Simulation summary

* Ca2Mg4AsBi3 in P3m1, neutral Mg-on-Ca antisite (6-fold site), 30-atom cell: revTPSS theoretical width of the largest electronic gap close to E<sub>F</sub> 0.416 eV, theoretical energy gap between occupied and unoccupied states 0.416 eV
* WMoSe3Te in P3m1: optB88-vdW theoretical width of the largest electronic gap close to E<sub>F</sub> 0.764 eV, theoretical energy gap between occupied and unoccupied states 0.764 eV
* In<sub>2</sub>AlP<sub>2</sub>As in P3m1: HSEsol theoretical width of the largest electronic gap close to E<sub>F</sub> 1.217 eV, theoretical energy gap between occupied and unoccupied states 1.217 eV
* wurtzite CdS in P63mc, neutral S vacancy, 36-atom cell: r2SCAN meta-GGA theoretical width of the largest electronic gap close to E<sub>F</sub> 2.086 eV, theoretical energy gap between occupied and unoccupied states 2.086 eV [measured: undoped CdS (wurtzite, P63mc): band gap = 2.45 eV (direct)]